Simulation summary

α-cristobalite SiO2(101) with 4.9 single silanols per nm², band of the N-H stretch of hydrogen-bonded NH2 bonded to Mo (one mode per cell) at the reacting site after the step O-MoOCl3* + NH3 → O-MoOCl2(NH2)* + HCl (earlier: MoOCl4 binds at O-H and loses Cl as HCl), 1.6 nm² cell; DFT-PBEsol (remark: such values missed their lab check in r2SCAN+rVV10; the product may have lower forms); harmonic wavenumber: 3119 cm-1